{"compound": "α-quartz SiO2", "space_group": "P3221", "system": "Al on Si's site next to Sn on Si's site, charge 0, spin 1/2, about C1 symmetry, nucleus: Si with 4 O at 1.61 to 1.62 Å, 3.68 Å from the atom with the most spin", "method": "DFT-HSE06", "remark": "HSE06, which gave the structure, may spread the hole too far; the isotropic part lacks core polarization", "principal ²⁹Si hyperfine value (smallest in size) [MHz]": 7.72, "principal ²⁹Si hyperfine value (middle in size) [MHz]": 9.71, "principal ²⁹Si hyperfine value (largest in size) [MHz]": 9.99}
{"compound": "diamond cubic Si", "space_group": "Fd-3m", "system": "Al on Si's site next to Au on Si's site, charge 0, spin 1, about C3v symmetry, nucleus: Si with 4 Si at 2.35 to 2.36 Å, 5.94 Å from the atom with the most spin, mean of 6 alike", "method": "DFT-HSE06", "remark": "the ground state is unsure; the isotropic part lacks core polarization", "principal ²⁹Si hyperfine value (smallest in size) [MHz]": -5.96, "principal ²⁹Si hyperfine value (middle in size) [MHz]": -6.18, "principal ²⁹Si hyperfine value (largest in size) [MHz]": -12.7}
{"compound": "4H-SiC", "space_group": "P63mc", "system": "Cd on Si's site, 4H polytype, charge 0, spin 1, on the hexagonal site of Si, about Cs symmetry, nucleus: Si with 4 C at 1.85 to 1.89 Å, 1.85 Å from the atom with the most spin, mean of 2 alike", "method": "DFT-HSE06", "remark": "rough, as it's sensitive to the k-mesh; the isotropic part lacks core polarization", "principal ²⁹Si hyperfine value (smallest in size) [MHz]": 11.7, "principal ²⁹Si hyperfine value (middle in size) [MHz]": 13.7, "principal ²⁹Si hyperfine value (largest in size) [MHz]": 14.2}
{"compound": "α-Al₂O₃", "space_group": "R-3c, No. 167", "system": "yttrium-on-aluminum substitution neighboring a silicon-on-aluminum substitution, charge 0, spin 1/2, about C3 symmetry, nucleus: Si with 3 O at 1.71 Å, part of the defect and with the most spin", "method": "DFT-HSE06", "remark": "this charge is never the stable one; the isotropic part lacks core polarization", "principal ²⁹Si hyperfine value (smallest in size) [MHz]": -1823, "principal ²⁹Si hyperfine value (middle in size) [MHz]": -1823, "principal ²⁹Si hyperfine value (largest in size) [MHz]": -1973}